With transition-state theory on ωB97M-V//r2SCAN+rVV10, we obtain for (cyclopentadienyl)tris(dimethylamido)zirconium adsorbed on amorphous SiO2 with 4.1 OH/nm² (1.45 nm² slab cell, gas phase at 10 Pa) (remark: not checked against measurements; one patch of a glass that a learned potential made; the slab has a lower form) a log10 of the equilibrium fractional coverage by the intact molecule, ignoring reactions (250 °C) of -5.4.